DFT results

Compound & Space group & Case & Theory & Result \\
\hline
C40 VSi2 & - & - & PW91 & N(E) within ~0.2 eV of E_F 0.586 states/eV per atom \\
TiNb3CN3 & P4/mmm & biaxially strained by +2% in the (001) plane & DFT-r2SCAN & mean biaxial stress (tension positive) 11.51 GPa \\